Calculated properties

We ran rVV10 on VHfS2Se2 [P-3m1] (remark: without LO-TO splitting) and found that its highest phonon wavenumber at q = 0 (without LO–TO splitting) is 327 cm-1.

We ran Stillinger-Weber (force field) on ZnHg4SeTe4 [Imm2] (remark: without LO-TO splitting) and found that its highest phonon wavenumber at q = 0 (without LO–TO splitting) is 258 cm-1.

When Cs2ScAlF4Cl4 [I4/mmm] is calculated with PET-MAD-S 1.6 (machine-learned potential) (remark: without LO-TO splitting), the highest phonon wavenumber at q = 0 (without LO–TO splitting) is 551 cm-1.

We ran GGA-PBEsol on the vanadium tin oxide VSnO4 [Pmn21] (remark: without LO-TO splitting) and found that its highest phonon wavenumber at q = 0 (without LO–TO splitting) is 724 cm-1.

We ran SevenNet-0 (machine-learned potential) on Ru7Pt [P4/mmm] (remark: without LO-TO splitting) and found that its highest phonon wavenumber at q = 0 (without LO–TO splitting) is 159 cm-1.

When ordered La4WTe2Se0.5S0.5 [C2/m] is calculated with GGA-PBEsol (remark: without LO-TO splitting), the highest phonon wavenumber at q = 0 (without LO–TO splitting) is 217 cm-1.

When NaAlSe2 [I-42d] is calculated with MACE-MPA-0 (machine-learned potential) (remark: without LO-TO splitting), the highest phonon wavenumber at q = 0 (without LO–TO splitting) is 355 cm-1.

We ran SevenNet-0 (machine-learned potential) on BaPdAgGa intermetallic [R3m] (remark: without LO-TO splitting) and found that its highest phonon wavenumber at q = 0 (without LO–TO splitting) is 155 cm-1.

We ran SevenNet-l3i5 (machine-learned potential) on ordered Cd0.5Hg0.5S0.25Te0.75 [R3m] (remark: without LO-TO splitting) and found that its highest phonon wavenumber at q = 0 (without LO–TO splitting) is 235 cm-1.

When ordered In0.5Al0.5Sb [R3m] (-2% biaxial strain in the (0001) plane) is calculated with r²SCAN (remark: without LO-TO splitting), the highest phonon wavenumber at q = 0 (without LO–TO splitting) is 317 cm-1.

We ran PET-MAD-S 1.6+D3(BJ) (machine-learned potential) on C3H12GaN [R3m] (at 6 GPa) (remark: without LO-TO splitting) and found that its highest phonon wavenumber at q = 0 (without LO–TO splitting) is 3135 cm-1.

We ran MACE-MPA-0+D3(BJ) (machine-learned potential) on Ga6As5Sb [P3m1] (remark: without LO-TO splitting) and found that its highest phonon wavenumber at q = 0 (without LO–TO splitting) is 261 cm-1.